Relaxed structures from a DFT study of these cases:
- C on N's site with added H near the interface of pseudomorphic Al0.25Ga0.75N on GaN(0001)
- C on N's site near the interface of pseudomorphic Al0.25Ga0.75N on GaN(0001)

They can include metastable forms and reference structures, such as a clean host or a free molecule. Learned potentials proposed many of the starting structures, and made any amorphous part.

A periodic cell (Al20CGa140HN159, charge +2), relaxed in r2SCAN:
321
Lattice="12.7344 0 0 0 11.0283 0 0 0 25.7721" pbc="T T T"
N 0.005 1.844 0.709
N 3.192 1.841 0.662
N 6.373 1.845 0.712
N 9.555 1.843 0.664
N 1.598 4.6 0.708
N 4.786 4.601 0.707
N 7.963 4.6 0.71
N 11.148 4.6 0.709
N 0.004 7.36 0.661
N 3.192 7.361 0.707
N 6.373 7.358 0.667
N 9.554 7.361 0.71
N 1.599 10.112 0.709
N 4.78 10.114 0.711
N 7.966 10.114 0.713
N 11.145 10.113 0.71
Ga 1.606 0.926 1.325
Ga 4.779 0.926 1.331
Ga 7.972 0.927 1.334
Ga 11.142 0.926 1.327
Ga 0.008 3.681 1.335
Ga 3.196 3.673 1.321
Ga 6.376 3.681 1.343
Ga 9.556 3.674 1.327
Ga 1.594 6.447 1.32
Ga 4.788 6.441 1.33
Ga 7.961 6.441 1.332
Ga 11.154 6.444 1.325
Ga 0.006 9.19 1.33
Ga 3.192 9.196 1.342
Ga 6.374 9.189 1.333
Ga 9.557 9.196 1.344
N 1.604 0.924 3.283
N 4.781 0.926 3.291
N 7.968 0.928 3.294
N 11.143 0.925 3.286
N 0.008 3.685 3.29
N 3.199 3.676 3.277
N 6.375 3.682 3.297
N 9.553 3.679 3.286
N 4.782 6.441 3.289
N 7.961 6.441 3.291
N 11.148 6.448 3.282
N 1.595 6.452 3.276
N 0.004 9.197 3.29
N 3.19 9.199 3.296
N 6.372 9.195 3.292
N 9.555 9.198 3.299
Ga 0.005 1.837 3.908
Ga 3.189 1.843 3.926
Ga 6.372 1.844 3.928
Ga 9.556 1.846 3.934
Ga 1.612 4.612 3.886
Ga 4.782 4.602 3.923
Ga 7.964 4.602 3.927
Ga 11.14 4.608 3.906
Ga 0.002 7.36 3.925
Ga 3.188 7.36 3.923
Ga 6.37 7.359 3.93
Ga 9.552 7.359 3.926
Ga 1.595 10.116 3.925
Ga 4.78 10.117 3.927
Ga 7.961 10.118 3.928
Ga 11.146 10.117 3.926
N 1.643 4.626 5.831
N 0.016 1.842 5.858
N 3.191 1.843 5.883
N 6.377 1.844 5.885
N 9.566 1.849 5.894
N 4.789 4.601 5.88
N 7.968 4.603 5.885
N 11.149 4.612 5.856
N 0.004 7.357 5.883
N 3.192 7.362 5.879
N 6.372 7.36 5.885
N 9.554 7.36 5.883
N 1.597 10.114 5.882
N 4.782 10.116 5.883
N 7.964 10.119 5.885
N 11.15 10.116 5.885
Ga 0.062 3.717 6.417
Ga 1.6 0.924 6.519
Ga 4.786 0.924 6.522
Ga 7.971 0.928 6.526
Ga 11.163 0.923 6.525
Ga 3.201 3.681 6.512
Ga 6.377 3.681 6.523
Ga 9.563 3.692 6.524
Ga 1.604 6.446 6.513
Ga 4.782 6.438 6.52
Ga 7.964 6.44 6.524
Ga 11.146 6.44 6.52
Ga 0.008 9.195 6.523
Ga 3.193 9.197 6.521
Ga 6.374 9.198 6.524
Ga 9.556 9.199 6.522
H 11.78 3.088 8.063
C 12.65 3.637 8.439
N 1.617 0.889 8.476
N 4.779 0.918 8.475
N 7.963 0.928 8.479
N 11.154 0.909 8.489
N 3.17 3.673 8.467
N 6.354 3.677 8.477
N 9.54 3.695 8.487
N 1.579 6.422 8.469
N 4.77 6.431 8.472
N 7.949 6.437 8.477
N 11.119 6.473 8.476
N 0 9.191 8.477
N 3.188 9.178 8.476
N 6.365 9.194 8.476
N 9.54 9.2 8.477
Ga 3.189 1.834 9.119
Ga 6.366 1.84 9.122
Ga 9.552 1.843 9.129
Ga 1.57 4.581 9.105
Ga 4.76 4.596 9.119
Ga 7.937 4.601 9.125
Ga 3.176 7.339 9.119
Ga 6.355 7.356 9.119
Ga 9.522 7.372 9.128
Ga 12.726 7.356 9.12
Ga 1.598 10.084 9.126
Ga 4.774 10.109 9.122
Ga 7.949 10.12 9.123
Ga 11.134 10.1 9.126
Ga 0.047 1.748 9.2
Ga 11.084 4.68 9.193
N 0 1.81 11.122
N 3.179 1.835 11.066
N 6.362 1.836 11.072
N 9.549 1.84 11.075
N 1.574 4.587 11.056
N 4.76 4.595 11.068
N 7.948 4.598 11.075
N 11.114 4.613 11.118
N 3.174 7.342 11.068
N 6.358 7.352 11.066
N 9.539 7.354 11.076
N 12.725 7.351 11.067
N 1.588 10.104 11.075
N 4.772 10.109 11.071
N 7.95 10.114 11.073
N 11.139 10.106 11.076
Ga 1.608 0.906 11.745
Ga 4.773 0.918 11.721
Ga 7.955 0.921 11.723
Ga 11.128 0.909 11.74
Ga 3.172 3.672 11.716
Ga 6.356 3.675 11.71
Ga 9.53 3.672 11.739
Ga 12.722 3.672 11.714
Ga 1.581 6.428 11.716
Ga 4.771 6.431 11.719
Ga 7.948 6.435 11.724
Ga 11.134 6.453 11.744
Ga 3.184 9.182 11.71
Ga 6.363 9.188 11.721
Ga 9.542 9.193 11.715
Ga 12.732 9.187 11.725
N 6.359 3.676 13.65
N 3.179 9.187 13.65
N 1.623 0.933 13.688
N 4.74 0.936 13.673
N 7.984 0.937 13.675
N 11.103 0.934 13.687
N 3.174 3.64 13.669
N 9.54 3.639 13.685
N 12.726 3.675 13.652
N 1.554 6.448 13.669
N 4.8 6.45 13.671
N 7.921 6.451 13.675
N 11.166 6.457 13.688
N 6.362 9.155 13.673
N 9.544 9.191 13.654
N 12.73 9.154 13.676
Al 3.182 1.839 14.288
Ga 6.361 1.839 14.298
Al 9.542 1.837 14.293
Ga 12.728 1.836 14.301
Ga 1.584 4.594 14.298
Ga 4.767 4.595 14.296
Ga 7.947 4.596 14.302
Ga 11.134 4.596 14.301
Ga 3.177 7.349 14.296
Al 6.36 7.353 14.283
Ga 9.54 7.355 14.305
Al 12.731 7.353 14.289
Ga 1.589 10.104 14.303
Ga 4.77 10.109 14.297
Ga 7.952 10.11 14.299
Ga 11.136 10.105 14.304
N 3.182 1.84 16.176
N 9.547 1.838 16.18
N 6.364 1.875 16.248
N 1.557 4.578 16.248
N 4.802 4.578 16.246
N 3.18 7.388 16.246
N 6.363 7.353 16.173
N 12.733 7.353 16.177
N 4.741 10.092 16.247
N 7.986 10.092 16.249
N 12.732 1.874 16.25
N 7.923 4.579 16.251
N 11.169 4.578 16.25
N 9.546 7.389 16.253
N 1.62 10.091 16.252
N 11.109 10.091 16.253
Ga 1.597 0.923 16.856
Ga 4.767 0.923 16.856
Ga 7.961 0.923 16.858
Ga 11.134 0.923 16.858
Ga 3.181 3.67 16.857
Al 6.363 3.677 16.852
Ga 9.547 3.67 16.858
Al 12.731 3.677 16.852
Ga 1.584 6.437 16.857
Ga 4.779 6.437 16.855
Ga 7.948 6.438 16.858
Ga 11.146 6.438 16.857
Al 3.182 9.19 16.852
Ga 6.364 9.184 16.855
Al 9.547 9.191 16.854
Ga 12.732 9.183 16.859
N 6.365 3.678 18.741
N 12.733 3.678 18.741
N 3.183 9.191 18.741
N 9.549 9.192 18.743
N 1.624 0.94 18.81
N 4.741 0.939 18.81
N 7.99 0.94 18.811
N 11.108 0.94 18.811
N 3.182 3.64 18.81
N 9.549 3.64 18.811
N 1.558 6.454 18.81
N 4.807 6.454 18.809
N 7.924 6.454 18.811
N 11.174 6.454 18.811
N 6.365 9.154 18.809
N 12.733 9.154 18.812
Al 3.183 1.84 19.412
Ga 6.365 1.846 19.414
Al 9.549 1.84 19.413
Ga 12.733 1.846 19.413
Ga 1.585 4.594 19.413
Ga 4.779 4.594 19.413
Ga 7.951 4.594 19.413
Ga 11.146 4.594 19.413
Al -0.001 7.354 19.413
Ga 3.182 7.36 19.413
Al 6.365 7.354 19.412
Ga 9.549 7.36 19.414
Ga 1.597 10.108 19.413
Ga 4.769 10.108 19.413
Ga 7.962 10.108 19.414
Ga 11.135 10.108 19.414
N 3.185 1.841 21.302
N 9.552 1.841 21.302
N 0.001 7.355 21.302
N 6.368 7.355 21.302
N 0.001 1.878 21.372
N 6.368 1.879 21.371
N 1.56 4.579 21.371
N 4.809 4.579 21.371
N 7.927 4.579 21.371
N 11.176 4.579 21.372
N 3.185 7.393 21.371
N 9.552 7.393 21.372
N 1.626 10.093 21.371
N 4.744 10.093 21.371
N 7.992 10.093 21.372
N 11.111 10.093 21.372
Ga 1.6 0.925 21.969
Ga 4.771 0.925 21.97
Ga 7.967 0.925 21.97
Ga 11.138 0.925 21.97
Al 0.002 3.679 21.971
Ga 3.186 3.672 21.969
Al 6.369 3.679 21.971
Ga 9.552 3.672 21.97
Ga 1.588 6.44 21.969
Ga 4.784 6.44 21.97
Ga 7.954 6.439 21.97
Ga 11.15 6.439 21.969
Ga 0.002 9.186 21.969
Al 3.186 9.193 21.971
Ga 6.369 9.186 21.971
Al 9.552 9.193 21.972
N 1.629 0.943 23.929
N 4.744 0.943 23.929
N 7.995 0.943 23.93
N 11.11 0.943 23.93
N 3.187 3.641 23.929
N 9.552 3.64 23.93
N 0.002 3.68 23.867
N 6.37 3.68 23.867
N 1.56 6.458 23.929
N 4.813 6.458 23.929
N 7.926 6.457 23.93
N 11.178 6.458 23.929
N 0.002 9.156 23.928
N 3.186 9.195 23.866
N 6.369 9.155 23.931
N 9.552 9.195 23.868
Ga 0.002 1.846 24.523
Al 3.187 1.841 24.532
Ga 6.369 1.846 24.526
Al 9.552 1.842 24.534
Ga 1.591 4.598 24.522
Ga 4.782 4.598 24.523
Ga 7.957 4.598 24.525
Ga 11.147 4.598 24.523
Al 0.001 7.358 24.531
Ga 3.187 7.361 24.523
Al 6.37 7.357 24.536
Ga 9.551 7.361 24.525
Ga 1.597 10.111 24.523
Ga 4.774 10.112 24.526
Ga 7.964 10.112 24.527
Ga 11.141 10.111 24.524

A periodic cell (Al20CGa140HN159, charge +2), relaxed in r2SCAN:
321
Lattice="12.7344 0 0 0 11.0283 0 0 0 25.7721" pbc="T T T"
N 3.184 1.835 0.661
N 6.364 1.837 0.709
N 9.546 1.834 0.659
N 12.732 1.834 0.707
N 1.588 4.591 0.707
N 4.775 4.592 0.708
N 7.952 4.592 0.706
N 11.14 4.591 0.706
N 6.364 7.35 0.665
N 12.732 7.349 0.661
N 3.182 7.351 0.708
N 9.547 7.351 0.707
N 1.591 10.101 0.706
N 4.771 10.105 0.709
N 7.958 10.105 0.709
N 11.138 10.101 0.705
Ga 1.599 0.915 1.319
Ga 4.769 0.918 1.329
Ga 7.961 0.918 1.328
Ga 11.131 0.915 1.318
Ga 3.183 3.666 1.324
Ga 6.365 3.673 1.34
Ga 9.546 3.665 1.321
Ga 12.732 3.672 1.332
Ga 1.585 6.435 1.325
Ga 4.779 6.433 1.329
Ga 7.952 6.433 1.328
Ga 11.146 6.435 1.324
Ga 3.183 9.186 1.341
Ga 6.366 9.181 1.33
Ga 9.548 9.186 1.34
Ga 12.733 9.18 1.329
N 1.598 0.907 3.276
N 4.77 0.915 3.288
N 7.955 0.915 3.287
N 11.127 0.907 3.274
N 3.183 3.666 3.283
N 6.362 3.672 3.295
N 9.54 3.666 3.278
N 12.729 3.667 3.289
N 1.587 6.431 3.284
N 4.774 6.429 3.289
N 7.953 6.43 3.288
N 11.14 6.434 3.282
N 3.182 9.183 3.295
N 6.363 9.183 3.289
N 9.545 9.184 3.294
N 12.731 9.18 3.289
Ga 3.179 1.833 3.925
Ga 6.361 1.833 3.924
Ga 9.543 1.833 3.923
Ga 12.727 1.813 3.884
Ga 1.591 4.593 3.907
Ga 4.769 4.592 3.925
Ga 7.952 4.592 3.923
Ga 11.126 4.594 3.901
Ga 3.179 7.346 3.925
Ga 6.361 7.349 3.928
Ga 9.544 7.347 3.924
Ga 12.729 7.345 3.93
Ga 1.587 10.101 3.922
Ga 4.771 10.105 3.925
Ga 7.952 10.106 3.924
Ga 11.136 10.101 3.922
N 12.732 1.778 5.831
N 3.182 1.833 5.881
N 6.365 1.834 5.88
N 9.549 1.833 5.88
N 1.593 4.581 5.86
N 4.771 4.591 5.882
N 7.955 4.592 5.88
N 11.131 4.585 5.85
N 0 7.336 5.89
N 3.184 7.343 5.883
N 6.366 7.349 5.883
N 9.549 7.344 5.881
N 1.593 10.095 5.879
N 4.775 10.105 5.881
N 7.958 10.105 5.88
N 11.14 10.094 5.879
Ga 12.723 3.603 6.408
Ga 1.596 0.903 6.511
Ga 4.776 0.914 6.52
Ga 7.957 0.915 6.519
Ga 11.136 0.902 6.511
Ga 3.18 3.671 6.521
Ga 6.365 3.671 6.519
Ga 9.548 3.672 6.517
Ga 1.6 6.418 6.524
Ga 4.777 6.428 6.524
Ga 7.957 6.429 6.522
Ga 11.136 6.418 6.519
Ga 0 9.178 6.521
Ga 3.186 9.183 6.521
Ga 6.367 9.188 6.521
Ga 9.549 9.183 6.52
H 0.056 4.783 8.026
C 12.732 3.771 8.443
N 1.589 0.93 8.466
N 4.777 0.921 8.472
N 7.956 0.92 8.472
N 11.147 0.933 8.466
N 3.219 3.673 8.476
N 6.365 3.676 8.473
N 9.511 3.677 8.473
N 1.611 6.435 8.488
N 4.778 6.439 8.477
N 7.957 6.44 8.476
N 11.129 6.435 8.482
N 0 9.19 8.475
N 3.185 9.203 8.476
N 6.367 9.195 8.473
N 9.551 9.202 8.475
Ga 3.188 1.838 9.117
Ga 6.364 1.84 9.12
Ga 9.542 1.84 9.115
Ga 0.002 1.861 9.098
Ga 4.79 4.607 9.126
Ga 7.935 4.607 9.124
Ga 0.001 7.353 9.125
Ga 3.189 7.37 9.123
Ga 6.364 7.363 9.119
Ga 9.541 7.369 9.122
Ga 1.586 10.117 9.117
Ga 4.776 10.116 9.12
Ga 7.953 10.116 9.119
Ga 11.146 10.12 9.116
Ga 1.685 4.603 9.203
Ga 11.045 4.604 9.184
N 3.187 1.847 11.065
N 6.369 1.843 11.07
N 9.55 1.847 11.063
N 0.002 1.86 11.051
N 1.62 4.614 11.125
N 4.779 4.605 11.075
N 7.959 4.605 11.073
N 11.12 4.612 11.112
N 0.003 7.359 11.072
N 3.189 7.363 11.074
N 6.37 7.36 11.066
N 9.551 7.362 11.071
N 1.59 10.123 11.067
N 4.781 10.118 11.069
N 7.957 10.118 11.068
N 11.148 10.123 11.067
Ga 1.593 0.933 11.712
Ga 4.777 0.925 11.719
Ga 7.962 0.925 11.718
Ga 11.146 0.933 11.711
Ga 0.003 3.691 11.71
Ga 3.204 3.674 11.744
Ga 6.37 3.681 11.712
Ga 9.537 3.674 11.739
Ga 4.781 6.443 11.723
Ga 7.96 6.443 11.721
Ga 1.599 6.457 11.738
Ga 11.144 6.455 11.733
Ga 0.003 9.2 11.717
Ga 3.187 9.204 11.707
Ga 6.37 9.196 11.719
Ga 9.554 9.204 11.706
N 0.001 3.685 13.65
N 3.185 9.2 13.648
N 9.553 9.199 13.647
N 1.622 0.947 13.666
N 4.746 0.943 13.671
N 7.991 0.943 13.67
N 11.114 0.947 13.665
N 3.191 3.645 13.687
N 9.548 3.646 13.684
N 6.369 3.682 13.651
N 1.563 6.464 13.685
N 4.808 6.458 13.674
N 7.93 6.458 13.673
N 11.175 6.463 13.681
N 0.001 9.164 13.67
N 6.368 9.161 13.671
Ga 0 1.847 14.295
Al 3.185 1.842 14.286
Ga 6.367 1.844 14.296
Al 9.551 1.842 14.284
Ga 1.593 4.604 14.297
Ga 4.779 4.604 14.303
Ga 7.956 4.604 14.301
Ga 11.142 4.604 14.297
Al 0.001 7.364 14.289
Ga 3.187 7.364 14.3
Al 6.368 7.36 14.283
Ga 9.549 7.363 14.298
Ga 1.592 10.119 14.293
Ga 4.776 10.116 14.295
Ga 7.959 10.116 14.294
Ga 11.143 10.119 14.292
N 3.184 1.841 16.174
N 9.552 1.842 16.173
N 0.001 1.879 16.245
N 6.368 1.879 16.247
N 1.562 4.583 16.248
N 7.928 4.583 16.25
N 11.174 4.583 16.247
N 0 7.359 16.176
N 3.186 7.394 16.249
N 6.368 7.357 16.172
N 9.551 7.394 16.248
N 1.623 10.098 16.244
N 4.746 10.096 16.246
N 7.99 10.097 16.245
N 11.112 10.098 16.244
N 4.808 4.583 16.251
Al 0.001 3.682 16.849
Al 3.184 9.197 16.849
Al 9.551 9.197 16.848
Ga 1.598 0.928 16.854
Ga 4.77 0.927 16.854
Ga 7.965 0.927 16.853
Ga 11.137 0.928 16.853
Ga 3.184 3.673 16.854
Al 6.368 3.68 16.851
Ga 9.552 3.673 16.854
Ga 1.587 6.443 16.854
Ga 4.783 6.443 16.856
Ga 7.953 6.443 16.855
Ga 11.149 6.443 16.854
Ga 0 9.19 16.854
Ga 6.368 9.188 16.853
N -0.001 3.68 18.739
N 6.366 3.679 18.74
N 3.182 9.194 18.739
N 9.55 9.194 18.738
N 1.623 0.942 18.808
N 4.742 0.941 18.808
N 7.991 0.941 18.808
N 11.109 0.942 18.808
N 3.183 3.642 18.808
N 9.55 3.642 18.808
N 1.558 6.456 18.808
N 4.808 6.456 18.809
N 7.925 6.456 18.809
N 11.174 6.456 18.808
N -0.001 9.157 18.808
N 6.366 9.156 18.807
Al 3.182 1.841 19.41
Ga 6.365 1.848 19.411
Al 9.549 1.841 19.409
Ga 12.733 1.848 19.411
Ga 1.585 4.596 19.41
Ga 4.779 4.596 19.411
Ga 7.952 4.595 19.411
Ga 11.147 4.595 19.411
Ga 3.182 7.363 19.41
Al 6.365 7.356 19.41
Ga 9.549 7.363 19.41
Al 12.733 7.356 19.409
Ga 1.596 10.11 19.411
Ga 4.768 10.109 19.411
Ga 7.963 10.109 19.41
Ga 11.135 10.11 19.41
N 3.182 1.839 21.3
N 9.549 1.839 21.299
N 6.366 7.354 21.3
N 12.733 7.354 21.299
N 6.365 1.877 21.369
N 12.733 1.877 21.369
N 1.557 4.578 21.369
N 4.806 4.578 21.369
N 7.924 4.578 21.369
N 11.173 4.578 21.369
N 3.182 7.392 21.369
N 9.549 7.392 21.369
N 1.623 10.092 21.369
N 4.741 10.091 21.369
N 7.99 10.092 21.369
N 11.108 10.092 21.369
Ga 1.596 0.924 21.967
Ga 4.768 0.924 21.967
Ga 7.963 0.923 21.967
Ga 11.134 0.924 21.967
Ga 3.182 3.671 21.967
Al 6.365 3.677 21.968
Ga 9.549 3.671 21.967
Al 12.732 3.678 21.968
Ga 1.584 6.438 21.967
Ga 4.78 6.438 21.968
Ga 7.951 6.438 21.967
Ga 11.147 6.438 21.967
Al 3.182 9.192 21.969
Ga 6.366 9.185 21.968
Al 9.548 9.192 21.968
Ga 12.733 9.184 21.966
N 1.623 0.938 23.927
N 4.738 0.938 23.927
N 7.988 0.938 23.926
N 11.104 0.938 23.927
N 3.18 3.636 23.927
N 9.546 3.636 23.927
N 6.363 3.675 23.864
N 12.73 3.676 23.865
N 1.554 6.453 23.927
N 4.806 6.453 23.928
N 7.92 6.453 23.927
N 11.173 6.453 23.927
N 6.363 9.15 23.928
N 12.731 9.149 23.925
N 3.181 9.189 23.865
N 9.546 9.19 23.864
Al 3.18 1.837 24.53
Ga 6.362 1.841 24.523
Al 9.545 1.837 24.529
Ga 12.729 1.841 24.52
Ga 1.584 4.593 24.521
Ga 4.774 4.593 24.522
Ga 7.95 4.593 24.521
Ga 11.141 4.593 24.521
Ga 3.179 7.356 24.522
Al 6.362 7.352 24.533
Ga 9.545 7.356 24.522
Al 12.73 7.352 24.53
Ga 1.591 10.105 24.521
Ga 4.768 10.107 24.523
Ga 7.957 10.107 24.523
Ga 11.135 10.105 24.52

A periodic cell (Al20CGa140HN159, charge +3, net moment 1 μB), relaxed in r2SCAN:
321
Lattice="12.7344 0 0 0 11.0283 0 0 0 25.7721" pbc="T T T"
N 0.005 1.844 0.71
N 3.191 1.841 0.663
N 6.373 1.846 0.712
N 9.555 1.843 0.665
N 1.597 4.601 0.709
N 4.785 4.601 0.708
N 7.962 4.601 0.71
N 11.148 4.601 0.71
N 0.004 7.36 0.662
N 3.191 7.362 0.708
N 6.373 7.358 0.667
N 9.554 7.361 0.71
N 1.599 10.112 0.709
N 4.78 10.114 0.711
N 7.965 10.115 0.713
N 11.145 10.113 0.71
Ga 1.606 0.926 1.325
Ga 4.779 0.927 1.331
Ga 7.971 0.928 1.333
Ga 11.141 0.926 1.327
Ga 0.007 3.681 1.334
Ga 3.195 3.673 1.32
Ga 6.375 3.681 1.342
Ga 9.555 3.674 1.327
Ga 1.594 6.447 1.32
Ga 4.788 6.442 1.33
Ga 7.96 6.441 1.331
Ga 11.153 6.444 1.324
Ga 0.006 9.191 1.33
Ga 3.191 9.196 1.341
Ga 6.374 9.19 1.332
Ga 9.556 9.196 1.343
N 1.603 0.924 3.284
N 4.781 0.927 3.291
N 7.968 0.928 3.294
N 11.143 0.926 3.286
N 0.007 3.686 3.292
N 3.198 3.677 3.278
N 6.374 3.683 3.297
N 9.553 3.68 3.286
N 4.782 6.441 3.289
N 7.961 6.441 3.291
N 11.147 6.448 3.283
N 1.595 6.452 3.277
N 0.004 9.197 3.29
N 3.189 9.199 3.296
N 6.372 9.196 3.292
N 9.554 9.199 3.299
Ga 0.004 1.837 3.906
Ga 3.189 1.844 3.926
Ga 6.372 1.844 3.928
Ga 9.556 1.846 3.934
Ga 1.612 4.612 3.885
Ga 4.782 4.603 3.923
Ga 7.963 4.603 3.926
Ga 11.139 4.609 3.905
Ga 0.002 7.361 3.925
Ga 3.188 7.361 3.923
Ga 6.37 7.36 3.93
Ga 9.551 7.36 3.926
Ga 1.595 10.116 3.925
Ga 4.78 10.117 3.927
Ga 7.96 10.118 3.928
Ga 11.146 10.117 3.926
N 1.642 4.627 5.834
N 0.016 1.843 5.86
N 3.192 1.843 5.883
N 6.377 1.844 5.885
N 9.566 1.849 5.894
N 4.788 4.602 5.88
N 7.968 4.604 5.885
N 11.149 4.612 5.857
N 0.004 7.358 5.883
N 3.192 7.363 5.88
N 6.372 7.36 5.885
N 9.554 7.361 5.883
N 1.598 10.114 5.883
N 4.782 10.117 5.883
N 7.964 10.119 5.885
N 11.15 10.117 5.885
Ga 0.061 3.718 6.411
Ga 1.601 0.924 6.519
Ga 4.787 0.924 6.522
Ga 7.97 0.928 6.526
Ga 11.162 0.923 6.524
Ga 3.202 3.681 6.512
Ga 6.377 3.681 6.522
Ga 9.562 3.693 6.524
Ga 1.604 6.448 6.513
Ga 4.782 6.439 6.52
Ga 7.963 6.441 6.524
Ga 11.146 6.441 6.52
Ga 0.008 9.196 6.523
Ga 3.194 9.197 6.521
Ga 6.374 9.198 6.523
Ga 9.555 9.199 6.522
H 11.782 3.087 8.057
C 12.65 3.636 8.441
N 1.617 0.888 8.477
N 4.78 0.918 8.475
N 7.963 0.929 8.479
N 11.155 0.909 8.49
N 3.17 3.673 8.468
N 6.355 3.677 8.477
N 9.54 3.695 8.488
N 1.579 6.422 8.469
N 4.77 6.431 8.473
N 7.949 6.437 8.477
N 11.119 6.473 8.476
N 0 9.191 8.477
N 3.189 9.178 8.476
N 6.366 9.194 8.476
N 9.54 9.201 8.477
Ga 3.19 1.833 9.119
Ga 6.366 1.84 9.122
Ga 9.552 1.843 9.129
Ga 1.572 4.582 9.105
Ga 4.761 4.597 9.119
Ga 7.936 4.602 9.125
Ga 3.176 7.339 9.119
Ga 6.355 7.357 9.119
Ga 9.521 7.374 9.128
Ga 12.727 7.356 9.12
Ga 1.599 10.083 9.126
Ga 4.774 10.109 9.122
Ga 7.949 10.12 9.123
Ga 11.134 10.099 9.126
Ga 0.047 1.746 9.2
Ga 11.081 4.682 9.191
N 0.001 1.811 11.122
N 3.18 1.835 11.067
N 6.363 1.836 11.072
N 9.549 1.84 11.076
N 1.574 4.587 11.056
N 4.761 4.594 11.069
N 7.949 4.597 11.075
N 11.116 4.612 11.118
N 3.175 7.342 11.069
N 6.359 7.352 11.067
N 9.54 7.354 11.076
N 12.726 7.351 11.068
N 1.589 10.104 11.076
N 4.772 10.108 11.072
N 7.951 10.113 11.073
N 11.139 10.106 11.076
Ga 1.609 0.905 11.745
Ga 4.774 0.918 11.721
Ga 7.955 0.92 11.723
Ga 11.128 0.908 11.74
Ga 3.173 3.671 11.716
Ga 6.356 3.675 11.71
Ga 9.531 3.672 11.738
Ga 12.723 3.672 11.715
Ga 1.582 6.428 11.716
Ga 4.771 6.431 11.719
Ga 7.949 6.434 11.724
Ga 11.135 6.454 11.744
Ga 3.185 9.182 11.71
Ga 6.363 9.188 11.72
Ga 9.542 9.193 11.715
Ga 12.732 9.187 11.725
N 1.623 0.932 13.688
N 4.74 0.936 13.673
N 7.984 0.937 13.676
N 11.104 0.934 13.687
N 3.175 3.64 13.669
N 9.541 3.639 13.685
N 6.359 3.676 13.651
N 12.727 3.675 13.654
N 1.555 6.447 13.669
N 4.8 6.449 13.671
N 7.922 6.451 13.676
N 11.166 6.456 13.688
N 3.18 9.187 13.651
N 6.362 9.154 13.673
N 9.545 9.191 13.654
N 12.73 9.154 13.677
Al 3.182 1.838 14.288
Ga 6.361 1.838 14.298
Al 9.542 1.836 14.292
Ga 12.729 1.836 14.301
Ga 1.585 4.593 14.298
Ga 4.767 4.595 14.295
Ga 7.948 4.596 14.301
Ga 11.134 4.595 14.301
Ga 3.178 7.349 14.295
Al 6.36 7.352 14.283
Ga 9.54 7.354 14.304
Al 12.732 7.352 14.289
Ga 1.589 10.103 14.303
Ga 4.771 10.108 14.297
Ga 7.952 10.11 14.299
Ga 11.137 10.105 14.304
N 3.182 1.839 16.177
N 9.547 1.838 16.181
N 6.364 1.874 16.249
N 1.558 4.577 16.249
N 4.802 4.578 16.247
N -0.001 7.352 16.178
N 3.18 7.387 16.247
N 6.364 7.353 16.174
N 4.742 10.092 16.248
N 7.986 10.092 16.25
N 12.732 1.873 16.251
N 7.924 4.578 16.251
N 11.17 4.578 16.251
N 9.546 7.388 16.253
N 1.62 10.091 16.252
N 11.11 10.09 16.253
Ga 1.597 0.923 16.856
Ga 4.768 0.922 16.856
Ga 7.961 0.922 16.858
Ga 11.134 0.922 16.858
Ga 3.181 3.67 16.856
Al 6.363 3.676 16.851
Ga 9.547 3.67 16.857
Al 12.731 3.676 16.852
Ga 1.584 6.436 16.857
Ga 4.779 6.436 16.854
Ga 7.948 6.437 16.857
Ga 11.146 6.437 16.856
Al 3.182 9.189 16.851
Ga 6.364 9.183 16.855
Al 9.547 9.191 16.854
Ga 12.733 9.183 16.858
N 6.365 3.677 18.742
N 12.733 3.678 18.743
N 3.183 9.191 18.742
N 9.549 9.192 18.744
N 1.623 0.939 18.811
N 4.742 0.939 18.811
N 7.989 0.939 18.812
N 11.109 0.939 18.812
N 3.182 3.64 18.811
N 9.549 3.64 18.812
N 1.558 6.453 18.811
N 4.806 6.453 18.809
N 7.924 6.453 18.811
N 11.174 6.454 18.811
N 6.365 9.154 18.81
N 12.733 9.154 18.813
Al 3.182 1.839 19.411
Ga 6.365 1.846 19.413
Al 9.549 1.839 19.412
Ga 12.733 1.846 19.413
Ga 1.585 4.593 19.413
Ga 4.779 4.594 19.412
Ga 7.951 4.593 19.413
Ga 11.146 4.593 19.413
Ga 3.182 7.36 19.413
Al 6.365 7.354 19.411
Ga 9.549 7.36 19.413
Al 12.733 7.353 19.412
Ga 1.596 10.107 19.412
Ga 4.769 10.107 19.412
Ga 7.962 10.107 19.413
Ga 11.135 10.107 19.413
N 3.185 1.841 21.303
N 9.552 1.841 21.303
N 0.001 7.355 21.303
N 6.368 7.355 21.303
N 0.001 1.878 21.372
N 6.368 1.878 21.372
N 1.561 4.579 21.372
N 4.809 4.579 21.372
N 7.927 4.579 21.372
N 11.176 4.579 21.372
N 3.185 7.392 21.372
N 9.552 7.392 21.372
N 1.626 10.093 21.371
N 4.745 10.093 21.371
N 7.992 10.093 21.372
N 11.111 10.093 21.372
Ga 1.599 0.925 21.969
Ga 4.771 0.925 21.969
Ga 7.966 0.925 21.97
Ga 11.138 0.925 21.97
Al 0.001 3.678 21.97
Ga 3.185 3.672 21.968
Al 6.369 3.678 21.97
Ga 9.552 3.672 21.969
Ga 1.588 6.439 21.969
Ga 4.783 6.439 21.969
Ga 7.954 6.439 21.97
Ga 11.149 6.439 21.969
Ga 0.002 9.186 21.968
Al 3.186 9.193 21.97
Ga 6.369 9.186 21.97
Al 9.552 9.193 21.971
N 1.628 0.943 23.93
N 4.744 0.943 23.93
N 7.994 0.943 23.93
N 11.11 0.943 23.93
N 3.186 3.641 23.93
N 9.552 3.641 23.93
N 0.002 3.681 23.868
N 6.37 3.68 23.867
N 1.56 6.458 23.93
N 4.812 6.458 23.929
N 7.926 6.457 23.93
N 11.178 6.458 23.93
N 0.001 9.156 23.929
N 3.186 9.195 23.867
N 6.369 9.155 23.931
N 9.552 9.195 23.868
Ga 0.001 1.845 24.523
Al 3.186 1.841 24.531
Ga 6.369 1.846 24.526
Al 9.551 1.842 24.533
Ga 1.59 4.598 24.522
Ga 4.782 4.598 24.522
Ga 7.957 4.598 24.524
Ga 11.146 4.598 24.523
Al 0.001 7.357 24.531
Ga 3.186 7.361 24.522
Al 6.369 7.357 24.535
Ga 9.551 7.361 24.524
Ga 1.596 10.111 24.523
Ga 4.774 10.112 24.525
Ga 7.963 10.112 24.526
Ga 11.14 10.112 24.524
